With rev-vdW-DF2//r²SCAN+rVV10, we obtain for the reaction Ru(EtCp)2 → Ru(EtCp)* + EtCp* (Ru(EtCp)2 = bis(ethylcyclopentadienyl)ruthenium) at a full inhibitor layer of acetic acid (bound by AcOH → C2H3O2* + ½ H2; 7.4 per nm²) on bare W(110) (1.48 nm² cell) (remark: not checked against measurements; a surface atom is drawn up, over an unknown barrier; from a constrained structure, not a true saddle; its electronic state is in doubt; the inhibitors move aside, over an unknown barrier) an E_TS − E(separated reactants) of 9.90 eV, a barrier height measured from the adsorbed state of 10.41 eV and a shift of the transition-state energy by the inhibitor, inhibited less uninhibited surface, each at its best site of 12.79 eV.
Calculations on the reaction O-H* + HfCpCl3 → O-HfCl3* + CpH (HfCpCl3 = trichloro(cyclopentadienyl)hafnium) at a full inhibitor layer of (dimethylamino)trimethylsilane (bound by SiMe3(NMe2) + H* → SiC3H9* + C2H7N; 2.8 per nm²), less one molecule per cell, on OH-terminated amorphous SiO₂ (4.1 OH nm⁻²) (1.45 nm² cell) with HSE06-D3(BJ)//r²SCAN+rVV10 (remark: not checked against measurements; one patch of a glass that a learned potential made; the slab has a lower form) yield an E_TS − E(separated reactants) of 0.71 eV, a barrier height measured from the adsorbed state of 1.58 eV, a shift of the transition-state energy by the inhibitor, inhibited less uninhibited surface, each at its best site of 0.70 eV, a reaction energy before product desorption, relative to the separated reactants of -0.52 eV and a ΔE, separated reactants → separated products of -0.02 eV.
Calculations on the reaction Ru(EtCp)(NC4H4) → C11H12NRu* + H* (by C-H scission; Ru(EtCp)(NC4H4) = (ethylcyclopentadienyl)(pyrrolyl)ruthenium) at a full inhibitor layer of butanethiol (bound by BuSH → C4H9S* + ½ H2; 5.7 per nm²) on bare Ru(0001) slab (1.57 nm² cell) with optB88-vdW//r²SCAN+rVV10 (remark: not checked against measurements; from a constrained structure, not a true saddle; the inhibitors move aside, over an unknown barrier) yield an E_TS − E(separated reactants) of 5.17 eV, a barrier height measured from the adsorbed state of 5.86 eV and a shift of the transition-state energy by the inhibitor, inhibited less uninhibited surface, each at its best site of 8.10 eV.
Calculations on the reaction N-H* + MoCl5 → N-MoCl4* + HCl at a full inhibitor layer of benzenethiol (bound by PhSH + NH2* → C6H5S* + NH3; 3.4 per nm²) on amorphous Si₃N₄ with 4.3 NH₂ and 4.3 NH per 100 Å² of surface (1.16 nm² cell) with HSE06-D3(BJ)//r²SCAN+rVV10 (remark: not checked against measurements; its edge-sharing tetrahedra may be unusually reactive; one patch of a glass that a learned potential made; the slab has a lower form) yield an E_TS − E(separated reactants) of 1.94 eV, a barrier height measured from the adsorbed state of 2.57 eV, a shift of the transition-state energy by the inhibitor, inhibited less uninhibited surface, each at its best site of 3.21 eV, a reaction energy before product desorption, relative to the separated reactants of 1.57 eV and a ΔE, separated reactants → separated products of 1.12 eV.
With r²SCAN+rVV10, we obtain for the reaction Ru(EtCp)2 → Ru(EtCp)* + EtCp* (Ru(EtCp)2 = bis(ethylcyclopentadienyl)ruthenium) at a full inhibitor layer of butanal (bound by butanal → C4H7O* + ½ H2; 5.9 per nm²), less one molecule per cell, on bare Mo(110) (1.54 nm² cell) (remark: not checked against measurements; from a constrained structure, not a true saddle; the inhibitors move aside, over an unknown barrier) an E_TS − E(separated reactants) of 6.37 eV, a barrier height measured from the adsorbed state of 7.08 eV and a shift of the transition-state energy by the inhibitor, inhibited less uninhibited surface, each at its best site of 8.86 eV.
Calculations on the reaction [C2H5O]* + Mo(CO)6 → [C2H5O]Mo(CO)5* + CO at a full inhibitor layer of ethanol (bound by EtOH + OH* → C2H5O* + H2O; 5.4 per nm²), less one molecule per cell, on OH-terminated amorphous Al₂O₃ (7.2 OH nm⁻²) (1.11 nm² cell) with r²SCAN+rVV10 (remark: not checked against measurements; one patch of a glass that a learned potential made; the slab has a lower form) yield an E_TS − E(separated reactants) of 1.03 eV, a barrier height measured from the adsorbed state of 1.78 eV, a reaction energy before product desorption, relative to the separated reactants of 0.48 eV and a ΔE, separated reactants → separated products of 0.49 eV.
With ωB97M-V//r²SCAN+rVV10, we obtain for the reaction [C6H5N]H* + Hf(NMe2)4 → [C6H5N]Hf(NMe2)3* + HNMe2 (Hf(NMe2)4 = tetrakis(dimethylamido)hafnium) at a full inhibitor layer of aniline (bound by aniline + OH* → C6H6N* + H2O; 4.2 per nm²), less one molecule per cell, on amorphous HfO2 with 6.7 OH per nm² (1.19 nm² cell) (remark: not checked against measurements; one patch of a glass that a learned potential made) an E_TS − E(separated reactants) of 0.40 eV, a barrier height measured from the adsorbed state of 1.50 eV, a reaction energy before product desorption, relative to the separated reactants of -0.31 eV and a ΔE, separated reactants → separated products of -0.30 eV.
Calculations on the reaction P-O + H2O → P-OH + H-O of one molecule with one P-O bond in BPSG oxide with atomic ratios B/Si = 3/14 and P/Si = 2/14 (simulation cell Si₂₈B₆P₄O₇₅) (at one 1.56 Å bond picked as typical, with the attacked P bonded to 4 O, and the leaving O to 1 P and 1 Si at an angle of 151° to the bond) with PBE0-D3(BJ) on r²SCAN+rVV10 geometries (remark: barely checked against measurements; the glass is a bond-switching model; other bonds change too; probably about 0.2 eV too low, to judge by coupled cluster on molecules; the highest of 2 saddles; the H passes by way of another atom; a higher saddle may lie on the way) yield a relative TS energy ΔE_TS (w.r.t. the gas-phase reactant and guest-free glass) of 1.37 eV.